Calculated properties

Compound & Case & Method & Remark & Ti 2p3/2 core-level shift excluding final-state screening, relative to the same line of the substrate [eV] \\
\hline
bare anatase-phase TiO$_2$ (101) substrate & surface Ti atom (bonded to 5 O, and to C of the adsorbate; 0.7 Å below the adsorbate-free surface's top heavy atom; one of 2 alike) beside intact adsorbed MgCp2, coverage 0.86 per nm² & r²SCAN ΔSCF on r²SCAN+rVV10 geometries & its lab check passed, but had no case like this; partly dissociated, with a bond stretched by over 18%; less sure for a transition metal in a compound & -0.19 \\